{"formula": "wurtzite SiC", "case": "B4-type starting model", "xc": "PET-MAD-S 1.6 (machine-learned potential)", "total energy with respect to the R3m structure [meV per atom]": 10.88}